DFT results

[r2SCAN+rVV10] α-cristobalite SiO2(101) with a single-silanol density of 4.9 nm⁻², band of the rock of CH3 bonded to C (mixed with the rock of CH2 bonded to C and N; N-C stretch of CH2 bonded to C and N; the highest in wavenumber of 7 such; one mode per cell) at the reacting site after the step O-H* + Hf(NEt2)4 → O-Hf(NEt2)3* + HNEt2, cell area 1.6 nm² (remark: the product may have lower forms): share of the named motion in the band = 37 %